formula  symmetry  functional  zero-point shift of the gap [meV]  shift of the gap at 300 K from the static crystal's [meV]  change of the gap with temperature near 300 K [meV/K]
rocksalt ClK  No. 225  PBEsol's harmonic phonons, and in part a learned potential's expansion of a structure that it relaxed and DFT didn't  -349  -758  -1.905